Relaxed structures from a DFT study of CH2CH2I adsorbed on Ru(0001) precovered with 9.8 O per nm²

They can include metastable forms and reference structures, such as a clean host or a free molecule. Learned potentials proposed many of the starting structures, and made any amorphous part.

A slab (C2H4IO10Ru64), relaxed in rev-vdW-DF2 with the first 32 atoms held:
81
Lattice="10.8425 0 0 -5.4212 9.3898 0 0 0 22.5" pbc="T T F"
Ru 0 1.565 6
Ru 2.711 1.565 6
Ru 5.421 1.565 6
Ru 8.132 1.565 6
Ru -1.355 3.912 6
Ru 1.355 3.912 6
Ru 4.066 3.912 6
Ru 6.777 3.912 6
Ru -2.711 6.26 6
Ru 0 6.26 6
Ru 2.711 6.26 6
Ru 5.421 6.26 6
Ru -4.066 8.607 6
Ru -1.355 8.607 6
Ru 1.355 8.607 6
Ru 4.066 8.607 6
Ru 1.355 0.783 8.138
Ru 4.066 0.783 8.138
Ru 6.777 0.783 8.138
Ru 9.487 0.783 8.138
Ru 0 3.13 8.138
Ru 2.711 3.13 8.138
Ru 5.421 3.13 8.138
Ru 8.132 3.13 8.138
Ru -1.355 5.477 8.138
Ru 1.355 5.477 8.138
Ru 4.066 5.477 8.138
Ru 6.777 5.477 8.138
Ru -2.711 7.825 8.138
Ru 0 7.825 8.138
Ru 2.711 7.825 8.138
Ru 5.421 7.825 8.138
Ru 1.35 3.91 10.24
Ru -0.006 6.261 10.239
Ru 5.422 6.277 10.239
Ru 4.075 8.602 10.242
Ru -0.011 1.566 10.291
Ru 2.711 1.572 10.27
Ru 5.413 1.565 10.272
Ru 8.123 1.576 10.281
Ru -1.368 3.905 10.259
Ru 4.067 3.91 10.257
Ru 6.78 3.9 10.278
Ru -2.719 6.267 10.288
Ru 2.708 6.262 10.339
Ru -4.07 8.598 10.272
Ru -1.358 8.601 10.263
Ru 1.354 8.612 10.263
Ru 1.383 0.781 12.362
Ru 4.026 0.756 12.359
Ru 9.516 0.78 12.412
Ru 0.018 3.097 12.412
Ru 2.683 3.128 12.382
Ru -1.379 5.506 12.407
Ru 1.377 5.485 12.44
Ru 4.047 5.493 12.416
Ru 6.793 5.5 12.411
Ru -2.699 7.84 12.402
Ru -0.026 7.805 12.387
Ru 2.722 7.795 12.42
Ru 5.445 7.834 12.392
Ru 6.747 0.771 12.494
Ru 5.397 3.109 12.494
Ru 8.145 3.137 12.475
O -1.321 3.933 13.646
O 1.324 8.535 13.649
O 5.265 1.468 13.695
O 8.194 1.553 13.674
O 1.363 3.862 13.67
O 3.993 3.919 13.653
O 6.803 3.968 13.678
O -0.036 6.286 13.652
O 5.456 6.3 13.651
O 4.128 8.606 13.655
C -2.573 7.681 14.585
H -2.509 6.597 14.789
H -1.608 8.124 14.87
I 1.387 0.95 15.062
H 6.189 7.747 15.292
C -3.673 8.205 15.454
H -3.418 8.203 16.525

A slab (C2H4IO10Ru64), relaxed in rev-vdW-DF2 with the first 32 atoms held:
81
Lattice="10.8425 0 0 -5.4212 9.3898 0 0 0 22.5" pbc="T T F"
Ru 0 1.565 6
Ru 2.711 1.565 6
Ru 5.421 1.565 6
Ru 8.132 1.565 6
Ru -1.355 3.912 6
Ru 1.355 3.912 6
Ru 4.066 3.912 6
Ru 6.777 3.912 6
Ru -2.711 6.26 6
Ru 0 6.26 6
Ru 2.711 6.26 6
Ru 5.421 6.26 6
Ru -4.066 8.607 6
Ru -1.355 8.607 6
Ru 1.355 8.607 6
Ru 4.066 8.607 6
Ru 1.355 0.783 8.138
Ru 4.066 0.783 8.138
Ru 6.777 0.783 8.138
Ru 9.487 0.783 8.138
Ru 0 3.13 8.138
Ru 2.711 3.13 8.138
Ru 5.421 3.13 8.138
Ru 8.132 3.13 8.138
Ru -1.355 5.477 8.138
Ru 1.355 5.477 8.138
Ru 4.066 5.477 8.138
Ru 6.777 5.477 8.138
Ru -2.711 7.825 8.138
Ru 0 7.825 8.138
Ru 2.711 7.825 8.138
Ru 5.421 7.825 8.138
Ru 0.01 6.251 10.246
Ru 0.003 1.558 10.263
Ru 2.7 1.575 10.266
Ru 5.415 1.586 10.255
Ru 8.121 1.566 10.29
Ru -1.363 3.906 10.266
Ru 1.368 3.928 10.251
Ru 4.076 3.906 10.281
Ru 6.763 3.92 10.26
Ru -2.734 6.252 10.27
Ru 2.696 6.272 10.315
Ru 5.428 6.264 10.262
Ru -4.084 8.614 10.277
Ru -1.349 8.611 10.265
Ru 1.369 8.595 10.265
Ru 4.066 8.59 10.261
Ru 4.028 0.775 12.338
Ru -1.368 5.521 12.321
Ru 1.414 0.77 12.391
Ru 6.739 0.759 12.41
Ru 9.505 0.881 12.41
Ru -0.08 3.062 12.399
Ru 2.694 3.095 12.396
Ru 8.227 3.099 12.43
Ru 6.832 5.486 12.408
Ru -0.035 7.811 12.401
Ru 5.472 7.841 12.402
Ru -2.701 7.853 12.351
Ru 5.424 3.111 12.484
Ru 1.331 5.474 12.499
Ru 4.064 5.482 12.501
Ru 2.715 7.85 12.492
O 1.287 3.81 13.629
O 4.152 8.713 13.635
O 5.342 1.478 13.654
O 4.026 3.846 13.682
O 6.907 3.913 13.658
O -0.153 6.234 13.681
O 2.708 6.276 13.71
O 5.541 6.306 13.673
O 1.303 8.637 13.668
O -1.344 2.345 13.818
C 1.286 0.894 14.557
H 0.368 0.354 14.834
H 1.124 1.963 14.775
I -2.587 7.715 15.053
H 3.394 0.945 15.208
C 2.433 0.454 15.41
H 2.212 0.479 16.488

A slab (C2H4IO10Ru64), relaxed in rev-vdW-DF2 with the first 32 atoms held:
81
Lattice="10.8425 0 0 -5.4212 9.3898 0 0 0 22.5" pbc="T T F"
Ru 0 1.565 6
Ru 2.711 1.565 6
Ru 5.421 1.565 6
Ru 8.132 1.565 6
Ru -1.355 3.912 6
Ru 1.355 3.912 6
Ru 4.066 3.912 6
Ru 6.777 3.912 6
Ru -2.711 6.26 6
Ru 0 6.26 6
Ru 2.711 6.26 6
Ru 5.421 6.26 6
Ru -4.066 8.607 6
Ru -1.355 8.607 6
Ru 1.355 8.607 6
Ru 4.066 8.607 6
Ru 1.355 0.783 8.138
Ru 4.066 0.783 8.138
Ru 6.777 0.783 8.138
Ru 9.487 0.783 8.138
Ru 0 3.13 8.138
Ru 2.711 3.13 8.138
Ru 5.421 3.13 8.138
Ru 8.132 3.13 8.138
Ru -1.355 5.477 8.138
Ru 1.355 5.477 8.138
Ru 4.066 5.477 8.138
Ru 6.777 5.477 8.138
Ru -2.711 7.825 8.138
Ru 0 7.825 8.138
Ru 2.711 7.825 8.138
Ru 5.421 7.825 8.138
Ru 1.355 3.91 10.239
Ru -0.007 6.261 10.238
Ru 5.418 6.274 10.24
Ru 4.08 8.602 10.242
Ru -0.001 1.56 10.288
Ru 2.7 1.571 10.265
Ru 5.417 1.565 10.268
Ru 8.117 1.576 10.279
Ru -1.372 3.911 10.26
Ru 4.066 3.913 10.258
Ru 6.783 3.903 10.278
Ru -2.718 6.255 10.292
Ru 2.709 6.264 10.338
Ru -4.079 8.61 10.277
Ru -1.351 8.604 10.267
Ru 1.349 8.614 10.26
Ru 4.029 0.767 12.344
Ru 1.376 0.784 12.404
Ru 9.517 0.78 12.407
Ru 0.012 3.099 12.404
Ru 2.682 3.121 12.39
Ru -1.376 5.505 12.416
Ru 1.376 5.489 12.431
Ru 4.041 5.494 12.418
Ru 6.786 5.493 12.412
Ru -0.021 7.806 12.387
Ru 2.72 7.8 12.42
Ru 5.44 7.842 12.398
Ru -2.699 7.858 12.362
Ru 6.741 0.772 12.497
Ru 5.399 3.111 12.496
Ru 8.144 3.141 12.477
O 5.447 6.299 13.644
O 5.258 1.475 13.701
O 8.196 1.554 13.671
O -1.319 3.926 13.65
O 1.362 3.872 13.654
O 3.99 3.918 13.657
O 6.799 3.964 13.685
O -0.028 6.283 13.655
O 1.325 8.538 13.65
O 4.12 8.612 13.656
C 1.233 0.903 14.571
H 1.077 1.972 14.798
H 0.316 0.364 14.851
I -2.619 7.715 15.053
H 3.341 0.949 15.221
C 2.383 0.455 15.421
H 2.16 0.467 16.499

A slab (C2H4IO10Ru64), relaxed in rev-vdW-DF2 with the first 32 atoms held:
81
Lattice="10.8425 0 0 -5.4212 9.3898 0 0 0 22.5" pbc="T T F"
Ru 0 1.565 6
Ru 2.711 1.565 6
Ru 5.421 1.565 6
Ru 8.132 1.565 6
Ru -1.355 3.912 6
Ru 1.355 3.912 6
Ru 4.066 3.912 6
Ru 6.777 3.912 6
Ru -2.711 6.26 6
Ru 0 6.26 6
Ru 2.711 6.26 6
Ru 5.421 6.26 6
Ru -4.066 8.607 6
Ru -1.355 8.607 6
Ru 1.355 8.607 6
Ru 4.066 8.607 6
Ru 1.355 0.783 8.138
Ru 4.066 0.783 8.138
Ru 6.777 0.783 8.138
Ru 9.487 0.783 8.138
Ru 0 3.13 8.138
Ru 2.711 3.13 8.138
Ru 5.421 3.13 8.138
Ru 8.132 3.13 8.138
Ru -1.355 5.477 8.138
Ru 1.355 5.477 8.138
Ru 4.066 5.477 8.138
Ru 6.777 5.477 8.138
Ru -2.711 7.825 8.138
Ru 0 7.825 8.138
Ru 2.711 7.825 8.138
Ru 5.421 7.825 8.138
Ru 6.798 3.918 10.242
Ru 5.434 6.263 10.241
Ru 0.004 1.566 10.293
Ru 2.707 1.562 10.253
Ru 5.425 1.562 10.259
Ru 8.131 1.587 10.26
Ru -1.373 3.905 10.257
Ru 1.345 3.923 10.253
Ru 4.061 3.918 10.294
Ru -2.723 6.25 10.29
Ru 0.01 6.267 10.263
Ru 2.688 6.261 10.288
Ru -4.07 8.61 10.275
Ru -1.352 8.6 10.261
Ru 1.341 8.601 10.264
Ru 4.073 8.602 10.262
Ru 4.069 0.857 12.335
Ru 1.339 0.763 12.401
Ru 6.751 0.756 12.403
Ru 9.527 0.783 12.398
Ru 0.007 3.098 12.394
Ru 2.787 3.054 12.423
Ru 5.336 3.074 12.417
Ru -1.378 5.501 12.405
Ru 4.051 5.488 12.419
Ru 6.767 5.477 12.392
Ru -2.701 7.836 12.355
Ru -0.048 7.878 12.417
Ru 5.463 7.853 12.405
Ru 8.123 3.133 12.462
Ru 1.385 5.458 12.493
Ru 2.692 7.816 12.531
O 8.138 1.539 13.628
O 1.404 3.791 13.64
O 6.699 3.905 13.633
O -0.077 6.309 13.644
O 5.468 6.279 13.634
O -1.336 3.922 13.651
O 2.751 6.198 13.727
O 1.231 8.67 13.705
O 4.163 8.659 13.669
O 4.077 2.278 13.802
C 1.19 0.868 14.574
H 0.254 0.357 14.842
H 1.062 1.944 14.788
I -2.641 7.68 15.045
H 3.263 0.915 15.305
C 2.308 0.401 15.452
H 2.038 0.377 16.519

A slab (C2H4IO10Ru64), relaxed in rev-vdW-DF2 with the first 32 atoms held:
81
Lattice="10.8425 0 0 -5.4212 9.3898 0 0 0 22.5" pbc="T T F"
Ru 0 1.565 6
Ru 2.711 1.565 6
Ru 5.421 1.565 6
Ru 8.132 1.565 6
Ru -1.355 3.912 6
Ru 1.355 3.912 6
Ru 4.066 3.912 6
Ru 6.777 3.912 6
Ru -2.711 6.26 6
Ru 0 6.26 6
Ru 2.711 6.26 6
Ru 5.421 6.26 6
Ru -4.066 8.607 6
Ru -1.355 8.607 6
Ru 1.355 8.607 6
Ru 4.066 8.607 6
Ru 1.355 0.783 8.138
Ru 4.066 0.783 8.138
Ru 6.777 0.783 8.138
Ru 9.487 0.783 8.138
Ru 0 3.13 8.138
Ru 2.711 3.13 8.138
Ru 5.421 3.13 8.138
Ru 8.132 3.13 8.138
Ru -1.355 5.477 8.138
Ru 1.355 5.477 8.138
Ru 4.066 5.477 8.138
Ru 6.777 5.477 8.138
Ru -2.711 7.825 8.138
Ru 0 7.825 8.138
Ru 2.711 7.825 8.138
Ru 5.421 7.825 8.138
Ru 5.422 1.558 10.238
Ru -1.343 3.912 10.247
Ru 1.339 3.921 10.25
Ru -2.705 6.261 10.23
Ru -0.009 1.57 10.301
Ru 2.704 1.568 10.272
Ru 8.131 1.557 10.252
Ru 4.065 3.927 10.257
Ru 6.769 3.914 10.33
Ru -0.005 6.252 10.287
Ru 2.713 6.26 10.264
Ru 5.42 6.256 10.259
Ru -4.043 8.595 10.307
Ru -1.384 8.601 10.267
Ru 1.365 8.623 10.288
Ru 4.05 8.624 10.254
Ru 4.049 0.775 12.322
Ru 1.439 0.752 12.393
Ru 6.778 0.777 12.399
Ru 2.708 3.133 12.415
Ru 5.422 3.136 12.42
Ru 8.11 3.14 12.42
Ru -1.341 5.473 12.374
Ru 1.325 5.517 12.417
Ru 6.775 5.486 12.404
Ru 0.01 7.824 12.354
Ru 2.667 7.841 12.415
Ru 5.42 7.825 12.406
Ru 9.459 0.765 12.469
Ru 0.009 3.174 12.464
Ru 4.104 5.466 12.504
Ru -2.696 7.949 12.498
O 0.096 1.522 13.608
O 5.361 1.493 13.624
O -2.661 6.285 13.6
O 8.066 1.58 13.685
O 4.089 3.844 13.691
O 1.372 3.949 13.668
O -1.397 3.961 13.675
O 2.629 6.314 13.668
O 5.504 6.284 13.697
O 4.056 8.583 13.662
C -2.998 8.775 14.531
H 1.796 0.3 14.614
H -3.612 7.951 14.922
I -0.065 7.739 15.067
H 4.055 0.655 15.277
C -1.809 9.054 15.413
H -2.025 8.869 16.475
